At the HSE06 level, PdSnSe4 (C2/m) shows a theoretical minimum direct band gap of 0.91 eV, a theoretical E_g (with SOC) of 0.32 eV and a theoretical E_g^dir (with SOC) of 0.84 eV.